Computed values

According to GGA-PBEsol, FeCo8 in I4/mmm (-2% uniaxial strain along [100]) has a DOS near EF (about ±0.2 eV) of 1.056 states/eV per atom, a spin polarization near EF of -68.42 %, a maximum local spin moment of 2.523 μ_B and a uniaxial stress (tension positive) of -6.242 GPa.

According to evGW0@r2SCAN, C7H3F2P in P2_1/m has a calculated bandgap of 5.0 eV.

According to LAK, TlPbI3 in Cmcm (+1.2% biaxial strain in the (001) plane) (remark: doubtful) has a directionally averaged hole effective mass (harmonic mean) of 0.787 m₀.

According to LDA, SnGe5 in Cm has a mean atomic volume of 24 Å3/atom.

According to GLLB-SC, Cd4GeSiO8 in P2/m (+1.6% biaxial strain in the (010) plane) has a directionally averaged hole effective mass (harmonic mean) of 1.909 m₀.

According to GGA-PBEsol, CaPb4Te5 in I4/m has an enthalpy of formation of -0.6 eV per atom.

At the GGA-PBEsol level, CsRbCaFeH6 in P3m1 shows a conduction-band effective mass of 0.62 m₀.

At the rev-vdW-DF2 level, NbPt2SSe5 in P3m1 shows an enthalpy of formation of -0.5 eV per atom.